Computed values

| Formula | Space group | Functional | Result |
|---|---|---|---|
| Sr2Cu5Au12 | R-3m | DFT (r2SCAN) | imaginary part of the dielectric constant due to interband transitions at 0.5 eV 96; imaginary part of the dielectric constant due to interband transitions at 0.75 eV 40; imaginary part of the dielectric constant due to interband transitions at 1 eV 25; imaginary part of the dielectric constant due to interband transitions at 1.25 eV 21; imaginary part of the dielectric constant due to interband transitions at 1.5 eV 19; imaginary part of the dielectric constant due to interband transitions at 2 eV 8.4 |
| potassium platinum hydride K2PtH4 | #136 | DFT (r2SCAN) | closest Pt–H contact distance 1.65 Å; closest K–H contact distance 2.82 Å |
| gold indium selenide AuIn2Se4 | #82 | r²SCAN+rVV10 | intraband plasma frequency 2.32 eV; vF,rms 2.71 ×10⁵ m/s; ρ0 × λ 26.2 ×10⁻¹⁶ Ω m²; lowest Drude plasma frequency 2.31 eV; maximum plasma frequency 2.35 eV; resistivity–mean free path product along the best axis 24.8 ×10⁻¹⁶ Ω m² |
| intermetallic La2RhAl7 | #115 | DFT (r2SCAN) | main component Vzz of the EFG tensor at La 3.08 ×10²¹ V/m²; La-site field-gradient asymmetry parameter 0.73; magnitude of CQ(La) 15.3 MHz; highest ν_NQR(La) 3.10 MHz; main component Vzz of the EFG tensor at Rh -3.15 ×10²¹ V/m²; Rh-site field-gradient asymmetry parameter 0.00 |
| Ti2CAs | #194 | DFT (r2SCAN) | average imaginary part of the interband relative permittivity (800–2500 nm) 25 |
| Ba6AgP2 | P-31m | r²SCAN+rVV10 | interstitial electron count per f.u. 0.43 |
| Sr2Ir3PdSi4 | P-4m2 | DFT (r2SCAN) | R at λ = 450 nm 49 %; R at λ = 550 nm 55 %; R at λ = 633 nm 67 %; R at λ = 650 nm 69 % |
| rubidium sodium tungsten fluoride Rb2NaWF6 | #225 | r²SCAN+U | main component Vzz of the EFG tensor at Rb 0.00 ×10²¹ V/m²; main component Vzz of the EFG tensor at Na 0.00 ×10²¹ V/m²; main component Vzz of the EFG tensor at W 0.00 ×10²¹ V/m²; main component Vzz of the EFG tensor at F 7.54 ×10²¹ V/m²; F-site field-gradient asymmetry parameter 0.00 |